DFT results

According to r2SCAN meta-GGA, Si_As in rhombohedral ordered GaP0.5As0.25Sb0.25 (R3m, #160) (1 in 4) (remark: doubtful) has a substitution energy of 1.05 eV.
At the DFT-LDA level, Ga substituting for Ni in PtNiCu6 (P4/mmm) (1 in 4) (remark: doubtful: it includes the strain energy of another functional's geometry) shows a substitution energy of -0.81 eV.